DFT results

- Tl6IBr5 (space group C2/m): r2SCAN+rVV10 energy above hull 34 meV/atom, cohesive energy 2.80 eV/atom, density 6.58 g/cm³, formation energy with spin-orbit coupling -0.798 eV/atom
- MgNi2P (space group Pnma): DFT-r2SCAN plasma frequency 2.53 eV, rms Fermi velocity 2.98 ×10⁵ m/s, resistivity times mean free path 25.0 ×10⁻¹⁶ Ω m², lowest plasma frequency 1.78 eV, highest plasma frequency 2.97 eV, resistivity times mean free path along best axis 20.0 ×10⁻¹⁶ Ω m²
- AuBa2Pd6Sb (space group C2/m): DFT-HSE06 calculated band gap with spin-orbit coupling 0.00 eV
- AuSc2Zn (space group P4/mmm): DFT-r2SCAN electrons per atom (filled shells, Sc 3d) 2.0, band centre from the Fermi level (filled shells, Sc 3d) -2.01 eV, electrons per atom (filled shells, Au 5d) 9.6, band centre from the Fermi level (filled shells, Au 5d) -5.26 eV, electrons per atom (filled shells, Zn 3d) 9.9, band centre from the Fermi level (filled shells, Zn 3d) -7.35 eV
- Br6InNpTl (space group P42nm): r2SCAN+U energy above hull 134 meV/atom, density 4.61 g/cm³
- MnRu3Ta2 (space group P4/mmm): DFT-r2SCAN mean Bader charge (Ta) 1.32 e, mean Bader charge (Mn) 0.66 e, mean Bader charge (Ru) -1.10 e
- Bi3S8Tl4Tm (space group R-3m): r2SCAN+rVV10 shifted to the HSE06 gap (remark: 4f levels left out) calculated onset above band gap 0.48 eV, onset of direct absorption at 10 per μm 2.31 eV, direct absorption at 589 nm 5.8 per μm, efficiency of an ideal solar cell 0.5 μm thick by direct absorption 20.0 %
- Cl3Tc (space group R-3m): r2SCAN+rVV10 mean Bader basin volume (Tc) 12.6 Å³, mean Bader basin volume (Cl) 27.4 Å³
- FeNb2V (space group P4/mmm): DFT-r2SCAN unscreened plasma energy of free electrons 5.87 eV, least unscreened plasma energy over polarisations 5.41 eV, lowest plasmon 10.96 eV, sunlight absorbed by an opaque piece 36 %, daylight through a 10 nm film 16 %, width of hyperbolic range 0.00 eV
- GdTlPo2 (space group R-3m): DFT-HSE06 calculated band gap 0.80 eV
- ordered TlI0.25Br0.75 (space group Cmmm): r2SCAN+rVV10 band centre from the valence band top (filled shells, Br 4p) -2.14 eV
- Cu3Mn2Pd4 (space group C2/m): DFT-r2SCAN volume 13.8 Å³/atom
- AgCs2H6Rh (space group P-3m1): DFT-r2SCAN energy above hull 0.0 meV/atom, cohesive energy 2.67 eV/atom, density 4.44 g/cm³
- Lu2PoS2 (space group Immm): r2SCAN+rVV10 field gradient Vzz (Lu) 5.83 ×10²¹ V/m², field gradient's asymmetry (Lu) 0.75, quadrupole coupling size (Lu) 492 MHz, highest NQR line (Lu) 99.1 MHz, field gradient Vzz (Po) -13.9 ×10²¹ V/m², field gradient's asymmetry (Po) 0.14
- AgAu2PS4 (space group I222): r2SCAN+rVV10 hole density of states mass 0.55 m_e, effective density of valence states at 300 K 1e+19 per cm³, distance to the next valence band 0.49 eV
- ordered Zr0.5Ti0.5N (space group R-3m): DFT-r2SCAN elastic constant (C11) 471 GPa, elastic constant (C12) 142 GPa, elastic constant (C13) 186 GPa, elastic constant (C33) 465 GPa, elastic constant (C44) 195 GPa, elastic constant (C14) 31.1 GPa